DFT results

Task: estimate the r²SCAN+rVV10 result for a 2-atom Ag cluster on Ru(0001), with a full layer of H in fcc hollows (most stable isomer not lying flat on the surface).
Answer: minimum Ag-Ag interatomic distance in the cluster 2.57 angstrom, shortest distance to a surface H atom 2.14 angstrom, qB(cluster) 0.09 e, net spin magnetization of the cluster by Hirshfeld partitioning 0.0 Bohr magnetons and binding energy of the cluster to the surface, relative to the free cluster in the same frozen geometry (positive if bound) 1.45 eV

Task: estimate the r²SCAN on r²SCAN+rVV10 geometries result for a surface Rh atom (bonded to 9 Rh, and to N of the adsorbate; 0.1 Å above the adsorbate-free surface's top heavy atom; one of 3 alike) beside intact adsorbed benzotriazole on pristine Rh(111) (coverage = 1.01/nm2).
Answer: ground-state q_Bader(Rh) 0.07 e, Bader charge on Rh in the core-hole state, including the charge of the hole -0.05 e and highest minus lowest initial-state Rh 3d5/2 core-level shift (CLS) among like atoms 0.20 eV

Task: estimate the harmonic transition-state theory on rev-vdW-DF2 result for the reaction cyclo[C(O)CHCHCHCHCHCHCH]* → cyclo[C(O)CCHCHCHCHCHCH]* + H* on Cu(111) (remark: this method missed its lab check on barriers).
Answer: log10 of the forward rate constant in s⁻¹ at 200 °C 0.4, log10 of the forward rate constant in s⁻¹ at 300 °C 2.7, log10 of the forward rate constant in s⁻¹ at 400 °C 4.3 and common logarithm of the rate constant of the back reaction in s⁻¹ per site, at 300 °C and unit coverages 8.5

Task: estimate the HSE06 result for a Ru_Al center in monoclinic ScAl7N8 (Cm, No. 8) (ordered alloy, Wyckoff position 2a, coordinated by 4 N at an average distance of 1.91 Å).
Answer: shortest Ru–N separation, defect charge -3 2.07 angstrom and Ru dopant offset from the lattice site at q = -3 0.48 angstrom

Task: estimate the B3LYP-D4/C-PCM result for the first intermediate in the aqueous cleavage of the Si-O bond of Si(OH)3-OSi(OH)3 (a cluster model of SiO2) by water (helped by H2SO4) (3 further explicit waters, etchant at 1 mol/L, its parts already together, associative path; at this point: adduct).
Answer: distance between the central Si and the leaving O 1.652 angstrom

Task: estimate the r²SCAN ΔSCF on r²SCAN+rVV10 geometries result for an F atom (in BF2; bonded to B; one of 2 alike) of reacted BF3 (split into BF2 (on Si) and F (on Si)) on bare (010) surface of NiSi (space group Pnma, b < a and b < c) (coverage = 0.89/nm2) (remark: its lab check passed, but had no case like this; the thin slab distorts; the surface is metastable, as it has a lower form; other products may be lower).
Answer: F 1s binding energy (referenced to the Fermi level, calibrated to one measured line) 686.37 eV

Q: What does r²SCAN+rVV10//rev-vdW-DF2 give for the sublimation Ga2(C4H7O2)2(Et)4(s) → Ga2(C4H7O2)2(Et)4(g) (C4H7O2 has SMILES CC(=O)C(C)[O-]) (P-1 molecular crystal, 2 f.u. per primitive unit cell, hypothetical packing using the Al analogue as template, disorder reduced to one ordered configuration) (remark: the same calculation in rev-vdW-DF2 missed its lab check on differences between like compounds)?
A: The E_sub (no ZPE or thermal corrections) is 138.1 kJ mol⁻¹ and the enthalpy of sublimation at 298 K, estimated as the static sublimation energy minus 2RT is 133.2 kJ mol⁻¹.

Task: estimate the ωB97M-V//ωB97X-D3(BJ) result for the gas-phase dissociation PhNMe2 → C8H10N (SMILES [CH2]N(C)c1ccccc1) + H (parent molecule: N,N-dimethylaniline) (remark: not checked against measurements).
Answer: ΔE_diss(0 K) 3.81 eV

Task: estimate the PBEsol result for the Σ5 (310)[001] symmetric tilt grain boundary in rutile SnO2 (remark: not checked against measurements).
Answer: ideal work of separation 1.68 J/m²

Task: estimate the r²SCAN-D4//ωB97X-D3(BJ) result for the gas-phase dissociation HfF(NMe2)2 → Hf(NMe2)2 + F (remark: not checked against measurements).
Answer: ΔE_diss(0 K) 7.13 eV

Q: What does HISS give for trivalent Si center back-bonded to two Si atoms and one O atom near the Si(001)/HfO2 interface (0.4 Å into the Si from interface 1, the upper (001) face of Si against HfO2, total charge 0, reaction: Si• + H2 → Si-H + H) (remark: one path at one site in one model; the released atom ends up bonded, not free; an end point may not be fully relaxed; the same calculation in HSE06 missed its lab check)?
A: The IS energy referenced to the separated reactants, neutral dangling bond and gas-phase H2 is 0.20 eV and the reaction energy for infinitely separated reactants and products is 0.85 eV.

Task: estimate the transition-state theory on r²SCAN+rVV10 result for a lone C ad-atom directly on MgO(100), with no layer in between (remark: this method missed its lab check on barriers; assumes that the spin changes freely along the path).
Answer: Γ_hop per path in the easiest direction at 25 °C 6.3e-14 s⁻¹, Γ_hop per path in the easiest direction at 100 °C 8.9e-09 s⁻¹, Γ_hop per path in the easiest direction at 250 °C 0.0066 s⁻¹ and Γ_hop per path in the easiest direction at 400 °C 12 s⁻¹